Simulation summary

SnBiSbTe4 (R3m), sheet, 2 layers
functional: optB88-vdW
remark: doubtful
ionization potential: 5.01 eV

delafossite InCuO₂ (No. 166), (10-10) surface, 5.7 Å thick
functional: PBEsol
work function: 5.59 eV

ordered Mg₀.₅Cd₀.₂₅Zn₀.₂₅O (No. 99)
functional: PBEsol
hole mass (harmonic mean over directions): 0.675 m_e
shear modulus (Hill average): 69.78 GPa
Young's modulus (Hill average): 182.2 GPa
elastic constant C11: 273.9 GPa
elastic constant C12: 92.36 GPa

PtS₂ (platinum sulfide) (No. 164), 2D sheet, 1-layer
functional: HSE06
ionization potential: 7.10 eV

ordered SnS₀.₅Se₀.₅ (No. 166), (11-20) surface, 4.2 Å thick
functional: PBE
ionization potential: 4.85 eV

B₂CSe (No. 160), 2D sheet, 3-layer-thick film
functional: rev-vdW-DF2
remark: doubtful: the gap is so narrow that the bands may be inverted
hole mass (harmonic mean over directions): 0.255 m_e

In2GaAs3 (P3m1), (11-20) surface, 8.4 Å film
functional: PBE
remark: doubtful: it includes the strain energy of another functional's geometry
surface energy: 0.42 J/m2

Ni2AuSn (Fm-3m), (110) surface, 4.3 Å film
functional: PBEsol
remark: doubtful
density of states within about 0.2 eV of the Fermi level: 0.635 states/eV per atom

LiIr3 (Imm2), (100) surface, 5.3 Å film
functional: PBEsol
calculated band gap: 0.00 eV

ordered Ga₀.₅Al₀.₅P₀.₆₂₅As₀.₃₇₅ (No. 8), carbon-on-phosphorus substitution (site 2 of 5), site fraction 1/10
functional: LDA
calculated widest gap near the Fermi level: 1.094 eV
calculated gap between filled and empty levels: 0.000 eV

ordered W₀.₅Mo₀.₅Se₀.₅Te₀.₅S (No. 156)
functional: r2SCAN+rVV10
formation energy: -0.69 eV/atom

Sc₂O₃ (scandium oxide) (No. 167), (0001) surface, 4.8 Å thick
functional: PBE
electron affinity: 1.56 eV